Within GGA-PBEsol, a 2-atom Mg nanocluster on a single-layer 1T-SnS2 nanosheet (lowest form found, including any reaction with the surface) (remark: the same calculation in r2SCAN+rVV10 missed its lab check; it reacts with the surface, and a lower structure may well be missing) is found to have a binding energy per atom against isolated adatoms (positive if bound) of 0.13 eV, an energy per atom relative to the bulk metal of -0.68 eV and a binding energy per atom against free atoms (positive if bound) of 2.40 eV.
Within GGA-PBEsol, a cluster of 6 antimony atoms on hydroxylated monoclinic HfO2(-111) with terminal and bridging OH densities of 2.3 and 2.3 per nm² (lowest form found, unreacted with the surface) (remark: the same calculation in r2SCAN+rVV10 missed its lab check; a cluster reacted with the surface in this method) is found to have a binding energy per atom against isolated adatoms (positive if bound) of 1.80 eV, an energy to detach one atom as an isolated adatom of 2.43 eV, a binding energy per atom against free atoms (positive if bound) of 2.70 eV, an energy to split into adsorbed clusters of 4 and 2 atoms of 1.04 eV and an energy to split into adsorbed clusters of 3 and 3 atoms of 1.92 eV.
Within RPBE, a 2-atom Sb cluster on Ru(0001) covered by a full monolayer of H in fcc hollow sites (lowest form found, unreacted with the surface) (remark: the same calculation in r2SCAN+rVV10 missed its lab check; includes the adatoms' reaction with the surface's H) is found to have a binding energy per atom against isolated adatoms (positive if bound) of -0.04 eV and an energy to detach one atom as an isolated adatom of -0.07 eV.
Within HSE06+D3(BJ)//r2SCAN+rVV10, Ir_6 on fully CH3-terminated Si(111) (one CH3 on each top Si atom) (lowest form found, unreacted with the surface) (remark: the same calculation in r2SCAN+rVV10 missed its lab check; may include a change of the surface itself; an atom lies within the surface; includes the cost of raising sunken adatoms to the surface; a larger cell may hold a lower, longer shape; rests on an intact structure that is metastable against reacting with the surface) is found to have a binding energy per atom against isolated adatoms (positive if bound) of -1.71 eV.
a 2-atom Mg nanocluster on a single-layer 1T-HfS2 nanosheet (lowest form found, unreacted with the surface) was studied in HSE06+D3(BJ)//r2SCAN+rVV10 (remark: the same calculation in r2SCAN+rVV10 missed its lab check; the program warned about an electronic state), where its binding energy per atom against isolated adatoms (positive if bound) equals -0.06 eV, its energy to detach one atom as an isolated adatom equals -0.11 eV and its binding energy per atom against free atoms (positive if bound) equals 1.23 eV.
Nb_6 on β-Si3N4(10-10) (4.5 NH2 nm⁻² and 4.5 NH nm⁻²) (lowest form found, unreacted with the surface) was studied in HSE06+D3(BJ)//r2SCAN+rVV10 (remark: the same calculation in r2SCAN+rVV10 missed its lab check; rests on an intact structure that is metastable against reacting with the surface), where its binding energy per atom against isolated adatoms (positive if bound) equals 2.52 eV, its binding energy per atom against free atoms (positive if bound) equals 4.33 eV and its energy to split into adsorbed clusters of 4 and 2 atoms equals 4.62 eV.
Within GGA-PBEsol, a 3-atom Re cluster on monolayer MoSe2 (lowest form found, unreacted with the surface) (remark: the same calculation in r2SCAN+rVV10 missed its lab check; rests on an intact structure that is metastable against reacting with the surface) is found to have a binding energy per atom against isolated adatoms (positive if bound) of 2.51 eV, an energy to detach one atom as an isolated adatom of 4.25 eV, an energy per atom relative to the bulk metal of 4.34 eV and a binding energy per atom against free atoms (positive if bound) of 4.45 eV.
Within GGA-PBEsol, 3-atom Pt cluster on the clean buckled-dimer Ge(100)-p(2×2) surface (lowest form found, including any reaction with the surface) (remark: the same calculation in r2SCAN+rVV10 missed its lab check; an atom lies within the surface; it reacts with the surface, and a lower structure may well be missing) is found to have a binding energy per atom against isolated adatoms (positive if bound) of 0.09 eV.
Nb_4 on hydroxylated α-Al2O3(0001) (15.3 bridging OH nm⁻²) (lowest form found, unreacted with the surface) was studied in rev-vdW-DF2 (remark: the same calculation in r2SCAN+rVV10 missed its lab check; rests on an intact structure that is metastable against reacting with the surface), where its binding energy per atom against isolated adatoms (positive if bound) equals 2.91 eV, its energy per atom relative to the bulk metal equals 2.96 eV and its energy to split into adsorbed clusters of 2 and 2 atoms equals 3.72 eV.
Within r2SCAN+rVV10, a 3-atom indium cluster adsorbed on the α-cristobalite SiO2(101) surface bearing 2.4 trimethylsiloxy and 2.4 OH groups per nm² (lowest form found, unreacted with the surface) (remark: this method missed its lab check; an atom lies within the surface; may include a change of the surface itself) is found to have a binding energy per atom against isolated adatoms (positive if bound) of 0.60 eV and an energy to detach one atom as an isolated adatom of 1.17 eV.
a 5-atom Re cluster on Ti(0001) (lowest form found, unreacted with the surface) was studied in r2SCAN+rVV10 (remark: this method missed its lab check; the slab's magnetism may be an artefact), where its binding energy per atom against isolated adatoms (positive if bound) equals 0.61 eV, its energy to detach one atom as an isolated adatom equals 0.86 eV, its energy per atom relative to the bulk metal equals 1.14 eV, its binding energy per atom against free atoms (positive if bound) equals 6.82 eV and its energy to split into adsorbed clusters of 3 and 2 atoms equals 1.56 eV.